We ran DFT (PBEsol) on cubic Zn3CuSe4 in No. 215 and found that its bulk modulus B_0 is 67 GPa. When monoclinic MoSnS2Se2 in No. 12 is calculated with rVV10, the mean atomic volume is 23.1 Å^3/atom. When hexagonal Y8Pd in No. 189 (ε_biax = -2.4% in the (0001) plane) is calculated with DFT (PBEsol), the mean atomic volume is 27.8 Å^3/atom. When ScAuPd in P4/mmm is calculated with PET-OMAD-S (machine-learned potential), the C44 is 54.65 GPa and the isotropic Poisson ratio (VRH) is 0.373. When monoclinic ordered In0.5AlGa0.5AsBi in No. 8 is calculated with PET-MAD-S 1.6 (machine-learned potential), the wavenumber of the lowest-lying optical phonon at the Brillouin zone centre (negative if imaginary) is 37.40 1/cm. When tetragonal YGe2 in No. 139 is calculated with DFT-LDA (remark: doubtful: it includes the strain energy of another functional's geometry), the formation energy per atom is -0.46 eV/atom. We ran r2SCAN meta-GGA on Rb2K2HgP2 in R-3m and found that its formation energy per atom is -0.47 eV/atom. When B11 TiCu is calculated with r2SCAN+D3(BJ)-ATM, the calculated band gap E_g is 0.00 eV. We ran HSE06 hybrid DFT on rhombohedral HgIn4As4Te in No. 160 and found that its calculated band gap E_g is 0.00 eV. When triclinic C7H5NO5 in No. 2 (+1.6% (100) biaxial strain, out-of-plane dimension fixed) is calculated with HSE06+D3, the calculated band gap E_g is 3.68 eV. When trigonal TiW3Si2C6 in No. 156 is calculated with MACE-MPA-0 (machine-learned potential), the formation energy per atom is 0.16 eV/atom. When trigonal ZrSnPtS6 in No. 156 (+1% (0001) biaxial strain, out-of-plane dimension fixed) is calculated with rev-vdW-DF2, the m_h* (harmonic average over directions) is 1.475 m0, the energy difference ΔE with respect to the unstrained lattice is 2.129 meV/atom and the average in-plane normal stress (+ tensile, − compressive) is 1.783 GPa. We ran rev-vdW-DF2 on monoclinic ZrW2MoSe3S5 in No. 6 (+1% [100] uniaxial strain) and found that its density of electronic states g(E) within roughly 0.4 eV on either side of the Fermi level is 0.311 states/eV per atom, its energy difference ΔE with respect to the unstrained lattice is 0.984 meV/atom and its σ_uniaxial (tensile > 0) is 1.633 GPa. When monoclinic ordered Y3Ag2Al0.5Ga0.5 in No. 12 (+2.4% (010) biaxial strain, out-of-plane dimension fixed) is calculated with DFT (PBEsol), the density of electronic states g(E) within roughly 0.4 eV on either side of the Fermi level is 0.861 states/eV per atom, the energy difference ΔE with respect to the unstrained lattice is 13.09 meV/atom and the average in-plane normal stress (+ tensile, − compressive) is 3.542 GPa. When In3GaAs3P in Cm is calculated with r2SCAN meta-GGA, the median photon energy of the optical transitions is 3.836 eV. When orthorhombic FePdB2 in No. 74 (spin polarisation off) is calculated with r2SCAN meta-GGA (remark: doubtful: it includes the strain energy of another functional's geometry), the total energy with respect to the ferromagnetically initialised solution is 151.9 meV per Fe atom. When cubic MgNbRuAl in No. 216 is calculated with N12 (remark: doubtful), the mean electronic dielectric constant ε_∞ is 29.92 and the orientationally averaged refractive index in the long-wavelength limit is 5.470. When rhombohedral MnFe3Si4 in No. 146 (+1.6% (0001) biaxial strain, out-of-plane dimension fixed) is calculated with MACE-MPA-0 (machine-learned potential), the energy difference ΔE with respect to the unstrained lattice is 6.797 meV/atom and the average in-plane normal stress (+ tensile, − compressive) is 5.931 GPa. We ran PET-OMat-S (machine-learned potential) on tetragonal SrLaCu2Ge12 in No. 139 (+1% (100) biaxial strain, out-of-plane dimension fixed) and found that its energy difference ΔE with respect to the unstrained lattice is 1.662 meV/atom and its average in-plane normal stress (+ tensile, − compressive) is 1.226 GPa. We ran r2SCAN+rVV10 on cubic rubidium trifluorocadmate in No. 221 and found that its median photon energy of the optical transitions is 14.86 eV. We ran PET-OMat-S (machine-learned potential) on monoclinic Cd8Cu in No. 12 and found that its wavenumber of the lowest-lying optical phonon at the Brillouin zone centre (negative if imaginary) is 15.05 1/cm. When trigonal CoCu3C6N6 in No. 162 is calculated with DFT-LDA, the m_h* (harmonic average over directions) is 2.025 m0. When cubic Cr3Pd in No. 223 is calculated with SCAN+rVV10, the formation energy per atom is 0.42 eV/atom. When monoclinic CsRbAgAs in No. 11 is calculated with MACE-MPA-0 (machine-learned potential), the mean atomic volume is 36.1 Å^3/atom.